DFT results

SG4 gives BaAsF [Cmcm] a formation energy of -2.31 eV per atom.
OFR2 predicts that Hf2Ta3Rh [R-3m] has a formation energy of -0.29 eV per atom.
DFT (LDA) gives LiHf2N3 [P-3m1] (remark: doubtful: it includes the strain energy of another functional's geometry) a formation energy of -2.10 eV per atom.
hybrid DFT (HSE06) predicts that SrLi2 [P6/mmm] has a formation energy of 0.04 eV per atom.
DFT (LDA) gives BeCdSe$_{2}$ [Pna2$_{1}$] (remark: doubtful: it includes the strain energy of another functional's geometry) a formation energy of -0.64 eV per atom.
DFT (r2SCAN) predicts that RuPtAl$_{2}$ [P4/mmm] has a formation energy of -1.01 eV per atom.
hybrid DFT (HSE06) gives Mn3Co5RuBi3 [Imm2] a formation energy of 0.04 eV per atom.
DFT (r2SCAN) predicts that Ga2AlB2P5 [R3m] has a formation energy of -0.31 eV per atom.